We ran r2SCAN on La2GaN3 in C2/c and found that its lattice vibrational free energy at 50 K is 52 meV atom⁻¹, its lattice vibrational free energy at 100 K is 50 meV atom⁻¹, its lattice vibrational free energy at 200 K is 37 meV atom⁻¹, its lattice vibrational free energy at 298 K is 16 meV atom⁻¹, its lattice vibrational free energy at 600 K is -89 meV atom⁻¹ and its lattice vibrational free energy at 1000 K is -285 meV atom⁻¹.